Calculated properties

Q: What does r2SCAN+rVV10 give for Mo3 cluster adsorbed on clean GaAs(110) (energetically lowest form found, including reactive binding to the surface) (remark: this method missed its lab check; may include a change of the surface itself; an atom lies within the surface; it reacts with the surface, and a lower structure may well be missing)?
A: The island binding energy per atom with respect to well-separated adatoms (> 0 if bound) is 0.91 eV.

Task: estimate the r2SCAN+rVV10 result for a 3-atom Bi cluster on monolayer 1T-PtSe2 (lowest form found, unreacted with the surface) (remark: this method missed its lab check).
Answer: island binding energy per atom with respect to well-separated adatoms (> 0 if bound) 1.18 eV, ΔE for detaching one adatom to infinite separation on the surface 1.90 eV and binding energy per atom relative to free atoms (positive = bound) 1.81 eV

Q: What does PBEsol give for Bi3/4H-SiC(0001):H (one H on each top-layer Si) (lowest-energy isomer identified, without surface reaction) (remark: the same calculation in r2SCAN+rVV10 missed its lab check; rests on an intact structure that is metastable against reacting with the surface)?
A: The island binding energy per atom with respect to well-separated adatoms (> 0 if bound) is 1.83 eV and the ΔE for detaching one adatom to infinite separation on the surface is 2.48 eV.

Q: What does PBEsol give for a 6-atom Mg cluster on Si(100)-(2×1), with one H on each dimer atom (lowest form found, unreacted with the surface) (remark: the same calculation in r2SCAN+rVV10 missed its lab check; the intact adatom is only metastable; a larger cell may hold a lower, longer shape; rests on an intact structure that is metastable against reacting with the surface)?
A: The island binding energy per atom with respect to well-separated adatoms (> 0 if bound) is 0.24 eV and the ΔE for detaching one adatom to infinite separation on the surface is 0.11 eV.

Task: estimate the rev-vdW-DF2 result for W6 cluster adsorbed on clean GaN(10-10) (lowest-energy isomer identified, without surface reaction) (remark: the same calculation in r2SCAN+rVV10 missed its lab check; the intact adatom is only metastable; a larger cell may hold a lower, longer shape).
Answer: island binding energy per atom with respect to well-separated adatoms (> 0 if bound) 1.46 eV

Q: What does PBEsol give for Mn_6/C54-TiSi<sub>2</sub>(001) (bare) (lowest-energy isomer identified, without surface reaction) (remark: the same calculation in r2SCAN+rVV10 missed its lab check; rests on an intact structure that is metastable against reacting with the surface; the thin slab distorts; the surface is metastable, as it has a lower form)?
A: The island binding energy per atom with respect to well-separated adatoms (> 0 if bound) is 0.63 eV, the ΔE for detaching one adatom to infinite separation on the surface is 0.79 eV, the binding energy per atom relative to free atoms (positive = bound) is 3.71 eV, the ΔE of fission into supported clusters of size 4 and 2 is 0.49 eV and the ΔE of fission into supported clusters of size 3 and 3 is 0.07 eV.

Task: estimate the PBEsol result for the Sn_3 cluster on a 1T-SnS<sub>2</sub> monolayer (lowest-energy isomer identified, without surface reaction) (remark: the same calculation in r2SCAN+rVV10 missed its lab check).
Answer: island binding energy per atom with respect to well-separated adatoms (> 0 if bound) 0.01 eV and ΔE for detaching one adatom to infinite separation on the surface 0.20 eV

Task: estimate the HSE06+D3(BJ)//r2SCAN+rVV10 result for Pd_4 on the (101) surface of α-cristobalite SiO<sub>2</sub> bearing 4.9 F atoms per nm² (lowest-energy isomer identified, without surface reaction) (remark: the same calculation in r2SCAN+rVV10 missed its lab check; an atom lies within the surface).
Answer: island binding energy per atom with respect to well-separated adatoms (> 0 if bound) 1.12 eV

Q: What does PBEsol give for a 6-atom Fe cluster on bare MgO(100) (lowest form found, unreacted with the surface) (remark: the same calculation in r2SCAN+rVV10 missed its lab check)?
A: The island binding energy per atom with respect to well-separated adatoms (> 0 if bound) is 1.92 eV, the ΔE for detaching one adatom to infinite separation on the surface is 2.58 eV, the energy per metal atom referenced to the bulk phase of the metal is 2.07 eV, the binding energy per atom relative to free atoms (positive = bound) is 3.59 eV and the ΔE of fission into supported clusters of size 3 and 3 is 3.97 eV.

Q: What does PBEsol give for the Sn_2 cluster on a 1T-HfS<sub>2</sub> monolayer (lowest-energy isomer identified, without surface reaction) (remark: the same calculation in r2SCAN+rVV10 missed its lab check)?
A: The island binding energy per atom with respect to well-separated adatoms (> 0 if bound) is -0.12 eV and the ΔE for detaching one adatom to infinite separation on the surface is -0.23 eV.

Task: estimate the r2SCAN+rVV10 result for a 2-atom Sn cluster on monolayer MoTe2 (lowest form found, unreacted with the surface) (remark: this method missed its lab check).
Answer: island binding energy per atom with respect to well-separated adatoms (> 0 if bound) 0.79 eV, ΔE for detaching one adatom to infinite separation on the surface 1.57 eV and binding energy per atom relative to free atoms (positive = bound) 1.99 eV

Q: What does RPBE give for a 3-atom Mg cluster on bare NiSi(010) (Pnma setting, b the shortest axis) (lowest-energy isomer identified, without surface reaction) (remark: the same calculation in r2SCAN+rVV10 missed its lab check; the thin slab distorts; the surface is metastable, as it has a lower form)?
A: The island binding energy per atom with respect to well-separated adatoms (> 0 if bound) is -0.03 eV, the ΔE for detaching one adatom to infinite separation on the surface is -0.06 eV, the energy per metal atom referenced to the bulk phase of the metal is -0.63 eV and the binding energy per atom relative to free atoms (positive = bound) is 1.97 eV.